Calculated properties

reaction 2 Ir(EtCp)(cod)(g) + 9 Al(N(CH3)2)3(g) → Ir2Al9(s) + 27 CH3NCH2(g) + 15 C2H4(g) + 9/2 H2(g), cod: 1,5-cyclooctadiene by rev-vdW-DF2 (remark: this method missed its lab check, putting depositions too far uphill) → reaction energy (electronic) 37.94 eV, reaction Gibbs energy at 200 °C with all gaseous species at partial pressures of 1 bar 5.87 eV, reaction Gibbs energy at 300 °C with all gaseous species at partial pressures of 1 bar 0.05 eV, reaction Gibbs energy at 400 °C with all gaseous species at partial pressures of 1 bar -5.77 eV
AlH(N(CH3)2)2* on Al/Sc-terminated Al3Sc(111) by detailed balance with unit sticking on r2SCAN+rVV10//rev-vdW-DF2 (remark: the same calculation in rev-vdW-DF2 missed its lab check on binding energies) → base-10 logarithm of the desorption rate constant in s⁻¹ at 200 °C -4.7, base-10 logarithm of the desorption rate constant in s⁻¹ at 300 °C -0.8, base-10 logarithm of the desorption rate constant in s⁻¹ at 400 °C 2.0
aqueous cleavage of the Sn-O bond of Sn(OH)3-OSn(OH)2CH3 (a cluster model of a tin-oxo resist) by HF with H3O⁺, 3 additional explicit water molecules, 1 M preassociated etchant, incoming ligand binds to the metal first by r2SCAN-D4/SMD//B3LYP-D4 (remark: this method missed its lab check; the change with temperature is unreliable; the metal has fewer neighbors than in many solids, so may react far more easily than its film; the metal may hold too few waters; ωB97M-V's barriers on metals are below measured ones; forms with a further bridge, which can be much lower, were left out) → log10 of the pseudo-first-order Eyring rate constant per bond in s⁻¹ at 80 °C and 1 mol/L preassociated etchant 5.9
amorphous Al2O3 with 7.2 OH per nm², reaction PhSH → SPh* + H* (by S-H scission; PhSH = benzenethiol), 1.11 nm² cell, gas at 10 Pa by transition-state theory on HSE06-D3(BJ)//r2SCAN+rVV10 (remark: r2SCAN+rVV10 missed its lab check on sticking probabilities; one patch of a glass that a learned potential made; the slab has a lower form; with estimated vibrations) → log10 of the forward rate constant from the adsorbed state (s⁻¹) at 250 °C 4.3
NiAl (Pm-3m), (5 -1 1) surface, unreconstructed, vicinal to Al-ended (100), third lowest-energy edge termination in PBEsol at midway chemical potentials, whose least coordinated atom is Al with 4 neighbours, with 1 more Al atom per period than the crystal and its terraces would have by r2SCAN+rVV10 on rescaled PBEsol geometries (remark: not checked against measurements; run without spin, though a magnetic state lies lower) → specific surface energy (chemical potentials midway between the pure elements' limits) 2.8 J/m2
S atom loss on electron ionization of gaseous IrS3 leaving a rearranged IrS2⁺ cation and 2 free electrons by PBE0-D3(BJ)//ωB97X-D3(BJ) (remark: not checked against measurements; a ground state's spin is unsure) → thermodynamic energy threshold E_thr at 0 K 12.77 eV
otherwise hydrogen-covered silicon (001)-(2×1) surface with a germanium top layer, reaction GeH2* → Ge* + H2(g) (elimination from an adsorbed fragment; the group's H leaves with one of its own H atoms) bridging neighbouring atoms of two dimers in one row (Ge and Ge), A = 2.36 nm² per surface cell by HSE06-D3(BJ)//r2SCAN+rVV10 (remark: not checked against measurements; a lower path may exist) → forward activation energy 1.70 eV, reverse barrier from the adsorbed products 1.14 eV
bare β-Ga2O3(010), Cl atom (bonded to 2 Ga of the surface) of the adsorbed product of the step HfCl4 → HfCl3* + Cl*, coverage 0.73 per nm² by PBEsol ΔSCF on r2SCAN+rVV10 geometries (remark: its lab check passed, but had no case like this; the surface is metastable, as it has a lower form; the product may have lower forms) → Cl 2p3/2 BE (vs. E_vac of the adsorbate-free surface, one-point calibration to experiment) 205.36 eV
amorphous Si3N4 with surface densities of 4.3 NH2 and 4.3 NH per nm², reaction [C6H5S]* + Ru(tmm)(CO)3 → [C6H5S]Ru(tmm)(CO)2* + CO (Ru(tmm)(CO)3 = tricarbonyl(trimethylenemethane)ruthenium) at a full inhibitor layer of benzenethiol (bound by PhSH + NH2* → C6H5S* + NH3; 3.4 per nm²), A = 1.16 nm² per cell by r2SCAN+rVV10 (remark: not checked against measurements; its edge-sharing tetrahedra may be unusually reactive; one patch of a glass that a learned potential made; the slab has a lower form) → reaction energy to the adsorbed products, relative to the separated reactants 2.04 eV, energy of the separated products relative to the separated reactants 2.13 eV
single Cu interstitial in amorphous sp² BN, charge q = +1, average of all cells by RPA on r2SCAN's orbitals (remark: not checked against measurements; the glass is a bond-switching model; the guest binds to a flaw of the glass in some cells; may be too low, as a lower state was found; from 1 of 3 cells) → change in the 10 Å migration barrier from the lowest site, relative to r2SCAN 0.21 eV
hydroxylated monoclinic ZrO2(-111) facet bearing 4.5 bridging OH groups per square nanometer, reaction O-H* + Ru(EtCp)2 → O-Ru(EtCp)* + EtCpH (Ru(EtCp)2 = bis(ethylcyclopentadienyl)ruthenium) at a full inhibitor layer of (dimethylamino)trimethylsilane (bound by SiMe3(NMe2) + H* → SiC3H9* + C2H7N; 3.0 per nm²), less one molecule per cell,, A = 1.33 nm², P = 10 Pa by transition-state theory on HSE06-D3(BJ)//r2SCAN+rVV10 (remark: not checked against measurements; with estimated vibrations) → Arrhenius E_a of the reaction from the adsorbed state at 250 °C 3.22 eV, log10 of the forward rate constant from the adsorbed state (s⁻¹) at 250 °C -18.6, log10 of the back-reaction rate constant in s⁻¹ at 250 °C 7.8, log10 of the reactive sticking coefficient at 250 °C -26.6
cleavage of free HOCl⁺ into ClO and H with the charge retained on the H fragment by ωB97M-V//ωB97X-D3(BJ) (remark: not checked against measurements) → dissociation energy at 0 K 6.48 eV
gas-phase silyl-transfer TS leading from the reactants Ta(CH3)3Cl2 and SiH4 to the products Ta(SiH3)(CH3)3Cl and HCl, on the singlet potential energy surface by ωB97X-D3(BJ) → Ta-Cl distance (breaking bond) 3.23 Å, MBO(Ta–Cl) for the breaking bond 0.22, H-Si distance (breaking bond) 2.17 Å, MBO(H–Si) for the breaking bond 0.07, Ta-Si distance (forming bond) 2.61 Å, BO_Mayer(Ta–Si) of the forming bond 0.97
the gas-phase dissociative electron attachment e⁻ + ZnMeCl → ZnMe⁻ + Cl by PBE0-D3(BJ)//ωB97X-D3(BJ) (remark: not checked against measurements) → thermodynamic energy threshold E_thr at 0 K 3.87 eV
H interstitial near the amorphous ZrO2/amorphous Al2O3 interface, z = 2.8 Å into a-ZrO2 (z = 0 at interface 1), nearest bonded atoms 1 O at q = +1 and 2 Zr at q = -1 by r2SCAN meta-GGA (remark: one site in one model; the glass itself may hold the carrier; its depth differs with its charge; the same calculation in HSE06 missed its lab check) → (+1/-1) charge transition level above the VBM of amorphous ZrO2 3.18 eV
alpha-quartz silica, magnesium atom occupying a silicon lattice site paired with a carbon atom occupying an oxygen lattice site (Mg_Si–C_O), charge 0, spin 1, about C1 symmetry, nucleus: O with 1 C at 1.35 Å, 1 Si at 1.69 Å and 1 Mg at 2.13 Å, 1.35 Å from the atom with the most spin by HSE06 hybrid DFT (remark: the ground state is unsure) → p-projected spin magnetization within the atom's PAW sphere 0.117 electrons